DFT results

compound	space group	theory	result
MgAu₂F₈	P2₁/c	r²SCAN	average electron effective mass 2.10 m₀
C₇H₉BrClNO₄	P1̄	r²SCAN	non-SOC r2SCAN band gap 4.19 eV
Pd₈Cu₂Te	C2/m	r²SCAN	D(EF) with spin-orbit interaction 0.51 per eV per atom
NiMn₅O₁₂	C2/m	r²SCAN+U+rVV10	bulk/shear modulus ratio 1.49; compressional wave velocity 5.66 km/s; transverse sound velocity 3.37 km/s; mean sound velocity vm 3.73 km/s; Debye characteristic temperature 510 K; minimum lattice thermal conductivity 1.5 W/m-K
GdYPt₄Sn₂	P6̄m2	r²SCAN	orbital-resolved DOS at EF for Gd 5d (eV⁻¹ per Gd atom) 0.48; orbital-resolved DOS at EF for Gd 4f (eV⁻¹ per Gd atom) 0.025; orbital-resolved DOS at EF for Y 4d (eV⁻¹ per Y atom) 0.47; orbital-resolved DOS at EF for Pt 5d (eV⁻¹ per Pt atom) 0.19; orbital-resolved DOS at EF for Sn 5s (eV⁻¹ per Sn atom) 0.033; orbital-resolved DOS at EF for Sn 5p (eV⁻¹ per Sn atom) 0.53
C18H15N3O	P21	r²SCAN+rVV10	E_hull 279 meV atom⁻¹; cohesive energy per atom 5.13 eV atom⁻¹; density 1.38 g/cc
RbTl₂MnCl₅	I4/mcm	r²SCAN+U+rVV10	average electron effective mass 0.85 m₀
NbNiPt₅	P4/mmm	r²SCAN	logarithmic volume derivative of the magnetic moment 1.70; bulk modulus of elasticity 230 GPa